Calculated properties

trigonal BaCuF6Mn (#163) by r2SCAN meta-GGA -> net moment 0.44 μB/atom